Computed values

orthorhombic Mg2RhIrSn4 in Amm2, no. 38 was studied in DFT-r2SCAN, where its calculated energy gap equals 0.00 eV.
Within r2SCAN+rVV10, C22H10N8PtS8 in P-1 is found to have a closest C–H contact distance of 1.08 Å, a closest C–N contact distance of 1.16 Å, a shortest C–C bond length of 1.38 Å, a closest N–S contact distance of 1.58 Å, a closest C–S contact distance of 1.72 Å and a closest Pt–S contact distance of 2.28 Å.